DFT results

formula & space group & system & theory & remark & result \\
\hline
SrZrAu2 & P4/mmm & - & HSE06 hybrid DFT & - & volume 23.6 Å³ per atom \\
NbP2 & C2/m, No. 12 & - & MS0 & - & formation energy -0.69 eV per atom \\
PbGe9Si2 & P3m1, No. 156 & - & DFT-LDA & - & formation energy 0.11 eV per atom \\
ordered Cd0.2Zn0.8Te & P3m1, No. 156 & biaxially strained by +2% in the (0001) plane, cell otherwise fixed & r2SCAN meta-GGA & without LO-TO splitting & highest optical phonon frequency at Γ 192 cm-1 \\
In2Al2PAs3 & P-4m2 & -1% biaxial strain in the (110) plane & HSE12 & - & computed bandgap 1.98 eV \\
ordered Mg0.5Cd0.5SiS3 & R3, No. 146 & - & WC & doubtful: it includes the strain energy of another functional's geometry & formation energy -0.73 eV per atom \\
BaCuSn & Imm2 & - & r2SCAN+SOC & doubtful: it includes the strain energy of another functional's geometry & formation energy -0.41 eV per atom \\
ordered HfS0.5SeTe0.5 & P3m1, No. 156 & - & DFT-LDA & doubtful: it includes the strain energy of another functional's geometry & formation energy -1.27 eV per atom \\
CsNa2Sb & R-3m, No. 166 & - & DFT (PBEsol) & - & electron effective mass m* 0.09 mₑ \\
CsRb2SbF6 & R3, No. 146 & - & HSE06 hybrid DFT & - & volume 22.5 Å³ per atom \\
GaSb2O4Br & P4/mmm, No. 123 & - & vdW-DF & - & computed bandgap 1.26 eV \\
Si5C3 & R3m & -2% uniaxial strain along [0001] & MACE-MPA-0 (machine-learned potential) & without LO-TO splitting & highest optical phonon frequency at Γ 694 cm-1 \\
NiRhF6 & R-3 & +2.4% biaxial strain in the (0001) plane, other dimensions held & r2SCAN meta-GGA & - & largest local spin magnetic moment μ_spin 1.802 μ_B; energy relative to the unstrained structure 3.276 meV atom⁻¹; direction-averaged in-plane stress σ_ip (positive for tension) 1.734 GPa \\
CsLiTeCl6 & P312, No. 149 & - & G0W0+BSE & - & binding energy of the lowest zero-momentum exciton 1.321 eV; E_opt (first bright exciton) 4.095 eV; BSE refractive index at 589 nm 1.860 \\
HfPtS4 & P-3m1, No. 164 & biaxially strained by +2% in the (0001) plane, cell otherwise fixed & rVV10 & - & lowest zone-center optical phonon frequency (negative if imaginary) 25.04 cm-1 \\
Ti3Ni3In2Ga & Amm2, No. 38 & - & r2SCAN meta-GGA & - & mean density of states in a window of roughly ±0.4 eV centred on E_F 0.630 states/eV per atom; maximum zone-centre vibrational frequency of the computational cell 278.8 cm-1; E_mix (ref. TiNiGa and TiNiIn, both P-62m) -2.329 meV atom⁻¹ \\